rhombohedral Zr5Si (R32) | r²SCAN+rVV10 | density of states within about 0.2 eV of the Fermi energy: 0.826 states/eV per atom
triclinic antimony(III) sulfide (P-1) | rVV10 | highest zone-center phonon frequency of the computed cell: 323.5 cm^-1
monoclinic CoAsO4 (C2/m), under 4 GPa | rVV10 | atomic volume: 10.0 Å^3/atom
monoclinic AlGaB2N4 (Pm) | GW (G0W0 from r²SCAN) | calculated band-gap energy: 5.30 eV